DFT results

Calculations on BiOI (C2/m) with r2SCAN+D4 yield a net spin moment of 0.00 Bohr magnetons per atom.
With r2SCAN, from the optical spectrum, we obtain for MgPdSn (P-62m) a Drude plasma frequency of 5.06 eV.